{"formula": "Li₂S", "sg": "Pnma", "case": "(0 1 0)-oriented surface, 7.5 Å thick film", "xc": "rSCAN", "ionization energy [eV]": 5.0}
{"formula": "GeO₄Ra₂", "sg": "I4/mmm", "case": "(0 0 1)-oriented surface, 13.3 Å thick film", "xc": "PBEsol", "ionization energy [eV]": 2.9}
{"formula": "F₂O₆P₂Zr", "sg": "P3̄m1", "case": "atomically thin sheet, N = 2 layers", "xc": "r2SCAN+D3(BJ)", "ionization energy [eV]": 8.4}
{"formula": "Sb₂Te₅", "sg": "C2/m", "case": "atomically thin sheet, 1L", "xc": "HSE06+D3(BJ)", "ionization energy [eV]": 5.5}
{"formula": "Cs2PtF4Cl2", "sg": "I4/mmm", "case": "(100) surface, 3.5 Å film", "xc": "HSE12", "ionization energy [eV]": 7.9}
{"formula": "O₃Te", "sg": "C2/m", "case": "atomically thin sheet, N = 3 layers", "xc": "optB88-vdW", "ionization energy [eV]": 9.4}
{"formula": "NaO", "sg": "P6₃/mmc", "case": "(112̄0)-oriented surface, 9.2 Å thick film", "xc": "HSE06", "ionization energy [eV]": 4.1}
{"formula": "Ag2AlBSe4", "sg": "I-4", "case": "(100) surface, 14.4 Å film", "xc": "PBEsol+D3(BJ)", "ionization energy [eV]": 5.5}
{"formula": "Ge₂O₆Zr", "case": "film, in (101̄1) orientation,, approximately 12 Å thick, indexed in the ordered unit cell, with Se on the outermost O sites", "xc": "HSE06", "ionization energy [eV]": 6.8}
{"formula": "HfPtS₃Se", "sg": "Pm", "case": "atomically thin sheet, N = 2 layers", "xc": "MS-PBEl", "remark": "doubtful", "ionization energy [eV]": 6.1}
{"formula": "CaSi₂SrZn₂", "sg": "P3̄m1", "case": "(112̄0)-oriented surface, 4.2 Å thick film", "xc": "HISS", "ionization energy [eV]": 3.1}
{"formula": "Fr₂H₆Pd", "sg": "Fm3̄m", "case": "(1 1 0)-oriented surface, 9.6 Å thick film", "xc": "r²SCAN", "ionization energy [eV]": 5.2}
{"formula": "In4Se3S", "case": "sheet", "xc": "LDA", "remark": "doubtful", "ionization energy [eV]": 6.2}
{"formula": "Cu₂S₂SeSi", "sg": "Imm2", "case": "(0 1 0)-oriented surface, 11.0 Å thick film", "xc": "PBEsol", "ionization energy [eV]": 4.6}
{"formula": "FrLi2As", "case": "(010) film, about 14 Å thick (on the ordered crystal's own axes), with In for the outermost Li", "xc": "PBEsol", "ionization energy [eV]": 3.9}
{"formula": "MgCdZnTe3", "sg": "Imm2", "case": "(010) surface, 4.5 Å film", "xc": "HSE06", "ionization energy [eV]": 6.0}
{"formula": "Ba₅S₆Sn", "sg": "C2/m", "case": "(0 1 0)-oriented surface, 6.6 Å thick film", "xc": "HSE06", "ionization energy [eV]": 3.1}
{"formula": "In5GaTeSe5", "case": "neutral Te-on-Se antisite (site 2 of 5) in a sheet, 36-atom cell", "xc": "HSE12", "ionization energy [eV]": 6.4}
{"formula": "Lu₂O₅Zr", "sg": "Cmcm", "case": "(0 0 1)-oriented surface, 10.7 Å thick film", "xc": "PBEsol", "ionization energy [eV]": 4.6}
{"formula": "Br₂CdO₂Sn₂", "sg": "C2/m", "case": "atomically thin sheet, 1L", "xc": "LDA", "ionization energy [eV]": 6.1}
{"formula": "MgNiO3", "sg": "Pnma", "case": "(001) surface, 9.7 Å film", "xc": "vdW-DF3-opt1", "ionization energy [eV]": 6.2}
{"formula": "CaLi₄Sb₂", "sg": "R3̄m", "case": "(101̄1)-oriented surface, 7.9 Å thick film", "xc": "PBEsol+D3(BJ)", "ionization energy [eV]": 2.6}
{"formula": "CrKNa₂O₄", "sg": "I4̄2m", "case": "(1 0 0)-oriented surface, 14.4 Å thick film", "xc": "r²SCAN", "ionization energy [eV]": 3.9}
{"formula": "CdSSeZn", "sg": "Pmn2₁", "case": "(1 0 0)-oriented surface, 14.2 Å thick film", "xc": "HSE06", "ionization energy [eV]": 6.5}
{"formula": "AsSSbSc₂Te₅", "case": "atomically thin sheet", "xc": "r²SCAN", "remark": "doubtful", "ionization energy [eV]": 5.1}
{"formula": "Ba2OsH6", "sg": "Fm-3m", "case": "(111) surface, 18.4 Å film", "xc": "vdW-DF2", "ionization energy [eV]": 2.4}
{"formula": "FrCdP", "sg": "P4/nmm", "case": "(100) surface, 11.2 Å film", "xc": "PBEsol", "ionization energy [eV]": 3.0}
{"formula": "Bi₂S₂Se", "case": "atomically thin sheet", "xc": "PBEsol+D3(BJ)", "ionization energy [eV]": 6.4}
{"formula": "AsGa₄InP₄", "sg": "R3m", "case": "(112̄0)-oriented surface, 7.9 Å thick film", "xc": "SG4", "ionization energy [eV]": 5.1}
{"formula": "MgSnCoF6", "sg": "P312", "case": "(11-20) surface, 8.0 Å film", "xc": "PBEsol", "ionization energy [eV]": 5.1}
{"formula": "HgS₃Zn₂", "sg": "Cmc2₁", "case": "(0 1 0)-oriented surface, 10.2 Å thick film", "xc": "HSE12", "ionization energy [eV]": 6.4}
{"formula": "BrCs₂I₃Sn", "sg": "Immm", "case": "(1 0 0)-oriented surface, 11.5 Å thick film", "xc": "r²SCAN", "ionization energy [eV]": 4.7}